First-principles data

| Crystal | Case | Functional | Remark | sum of net atomic Bader charges over the adsorbate [e] | ΔΦ (after minus before adsorption) [eV] | Highest harmonic wavenumber of the adsorbate [cm^-1] |
|---|---|---|---|---|---|---|
| CH2CNC on CH-precovered Ru(0001) (7.9 CH/nm²) | 1.02 nm² surface supercell | rev-vdW-DF2 | the layer rearranges into a lower form than its reference | -0.88 | 0.03 | 3071 |